Computed values

CsSbN2 (space group Fd-3m, #227) by GGA-PBEsol => bulk modulus B_0 85 GPa
CrSeS (space group P3m1, #156) by rev-vdW-DF2 => bulk modulus B_0 48 GPa
Zr2Ga3 (space group Cmcm) by r²SCAN => bulk modulus B_0 118 GPa
InCoS2 (space group P63/mmc) by MACE-MPA-0 (machine-learned potential) => bulk modulus B_0 45 GPa